Calculated properties

layer of adsorbed C5H5 on the Al/Ni-terminated NiAl(110) slab, in-plane cell area 1.64 nm²; optB88-vdW//rev-vdW-DF2 (remark: not checked against measurements); mean formation energy per adsorbate (0.6 per nm², against CH4(g) and H2(g)) 5.49 eV; mean formation energy per adsorbate (1.2 per nm², against CH4(g) and H2(g)) 5.53 eV; mean formation energy per adsorbate (1.8 per nm², against CH4(g) and H2(g)) 5.53 eV; mean formation energy per adsorbate (2.4 per nm², against CH4(g) and H2(g)) 5.54 eV; mean formation energy per adsorbate (3.0 per nm², against CH4(g) and H2(g)) 5.63 eV; mean formation energy per adsorbate (4.3 per nm², against CH4(g) and H2(g)) 5.74 eV